| Compound | Symmetry | Method | Result |
|---|---|---|---|
| Ba3YScS6 | R-3c | r2SCAN+rVV10 | field gradient Vzz (Sc) -0.92 ×10²¹ V/m²; field gradient's asymmetry (Sc) 0.00; quadrupole coupling size (Sc) 4.91 MHz; highest NQR line (Sc) 1.05 MHz; field gradient Vzz (S) 0.80 ×10²¹ V/m²; field gradient's asymmetry (S) 0.44 |
| YbH2P2O7 | C2/c | r2SCAN | energy of formation -2.28 eV/atom |
| Eu2Si | Pnma | r2SCAN | magnetisation 1.86 T; spin polarisation at Fermi level 100 % |
| Li2Ag3NpS6 | C2/m | r2SCAN | volume 18.9 Å³/atom |
| K4Cu3O6 | C2/m | HSE06 | calculated band gap 0.76 eV |
| Ba2Sr3Al5Ge | P-6m2 | r2SCAN | mean Bader basin volume (Ba) 31.5 Å³; mean Bader basin volume (Sr) 21.6 Å³; mean Bader basin volume (Al) 28.0 Å³; mean Bader basin volume (Ge) 54.0 Å³ |
| Ag2Nb4O7(SeO3)4 | P-1 | r2SCAN | hydrostatic bulk modulus 57.8 GPa |
| BaRhIn | C2/m | r2SCAN | volume 28.5 Å³/atom |
| Sc3AsSe | P21/m | r2SCAN | shear modulus 44.1 GPa; Young's modulus 111 GPa; Poisson ratio 0.26; density 4.40 g/cm³; hydrostatic bulk modulus 76.7 GPa; universal anisotropy index 1.2 |
| CaCoSnO4 | Imma | r2SCAN+U shifted to the HSE06 gap | refractive index at long wavelengths 1.89; electronic permittivity 3.56; refractive index at 589 nm 1.92; birefringence at long wavelengths 0.035; birefringence at 589 nm 0.037; Abbe number 33 |
| MgCdP2O7 | C2 | r2SCAN | energy of formation -2.46 eV/atom |
| Sc3TaPd12 | P4/mmm | r2SCAN | bulk modulus 173 GPa |
| Ni3Rh4 | Immm | r2SCAN | nearest neighbours (Ni–Ni) 2.56 Å; nearest neighbours (Ni–Rh) 2.58 Å; nearest neighbours (Rh–Rh) 2.62 Å |
| Ti3TaRu4 | I4/mmm | r2SCAN | resistivity times mean free path along worst axis 16.0 ×10⁻¹⁶ Ω m² |
| PbY2Si2S8 | Cc | r2SCAN | mean Bader basin volume (Pb) 25.1 Å³; mean Bader basin volume (Y) 15.1 Å³; mean Bader basin volume (Si) 5.3 Å³; mean Bader basin volume (S) 29.0 Å³ |
| Ag3TeS | P-1 | r2SCAN | elastic constant (C44) 8.2 GPa; elastic constant (C55) 11.9 GPa; elastic constant (C66) 8.5 GPa; elastic constant (C14) -1.4 GPa; elastic constant (C15) 0.6 GPa; elastic constant (C16) 7.3 GPa |